* AgN4NaTa2 (P1, triclinic), at 8 GPa: hybrid DFT (HSE06) calculated smallest direct gap 2.790 eV
* Mo5N7VZr (R3m, rhombohedral): PBEsol+DMFT largest lasting moment of a d shell in the paramagnet 0.712 μB, largest instantaneous moment of a d shell 1.880 μB, mass enhancement of the quasiparticles 1.438